Calculated properties

When Y4Hf2ZrO12 (P1) is calculated with r²SCAN, the energy of mixing from Y4Zr3O12 and Y4Hf3O12 in the P-1 structure is -1.616 meV/atom.